Calculated properties

O vacancy near the interface of monoclinic-phase HfO$_{2}$(001) on an amorphous SiO$_{2}$ layer, at a depth of 3.4 Å in amorphous SiO$_{2}$ from interface 1, 2-fold coordinated by Si by r2SCAN (remark: one site in one model; one charge is only metastable; the same calculation in HSE06 missed its lab check) → 0/-1 transition energy with respect to the valence-band top of monoclinic HfO$_{2}$ 5.08 eV, 0/-2 transition energy with respect to the valence-band top of monoclinic HfO$_{2}$ 5.05 eV, -1/-2 transition energy with respect to the valence-band top of monoclinic HfO$_{2}$ 5.01 eV